- tritin octafluoride in P21/c, As on the Sn site (6-fold site), 1/12 substitution: HSE06 (remark: doubtful) calculated largest energy gap near the Fermi level 1.572 eV
- scrutinyite (lead(IV) oxide), C on the O site, 1/16 substitution: HSE06 calculated largest energy gap near the Fermi level 1.007 eV, calculated HOMO-LUMO gap 1.007 eV [experimental value: undoped PbO2 (β, P42/mnm): optical gap = 1.7 eV]
- Pb8S5Se3 in P2/m: rVV10 calculated largest energy gap near the Fermi level 0.278 eV, calculated HOMO-LUMO gap 0.278 eV
- HfAt4 in P-1: HISS calculated largest energy gap near the Fermi level 2.734 eV, calculated HOMO-LUMO gap 2.734 eV
- SrScPO in Pmc21, S substituting for O, 1 in 8: DD-r2SCANH calculated largest energy gap near the Fermi level 2.455 eV, calculated HOMO-LUMO gap 2.455 eV
- orthorhombic strontium zirconium oxide in Pnma, Se on the O site (site 2 of 2), 1/24 substitution: r2SCAN calculated largest energy gap near the Fermi level 3.427 eV, calculated HOMO-LUMO gap 3.427 eV
- Ag2SnTe3 in Cc: HSE06 calculated largest energy gap near the Fermi level 0.462 eV, calculated HOMO-LUMO gap 0.451 eV [experimental value: Ag2SnTe3 (phase not stated): band gap = 0.08 eV (thermal gap, transport)]
- BaAgSb in P-6m2, Bi substituting for Sb (site 2 of 2), 1 in 12: HSE06 calculated largest energy gap near the Fermi level 0.541 eV, calculated HOMO-LUMO gap 0.541 eV